Computed values

Compound & Case & Method & Remark & Areal density of contacts from the film's Zr to the electrode's Ta [per nm²] & Shortest length of contacts from the film's Zr to the electrode's Ta [Å] & Mean length of contacts from the film's Zr to the electrode's Ta [Å] \\
\hline
ferroelectric Pca2_1 Hf0.5Zr0.5O2(001) film sandwiched between Ta-terminated TaN(111) electrodes under short-circuit conditions & 8 cation planes thick, ordered alloy, rock-salt TaN strained to fit the film, abrupt single-domain model, polarization counted from cubic fluorite, with 1/2 O removed and 1/2 F added for each outermost cation at its top interface, polarized toward the top interface, at the interface that the polarization points away from & r2SCAN+rVV10 & not checked against measurements; an electrode reconstructed & 11.4 & 2.94 & 3.35 \\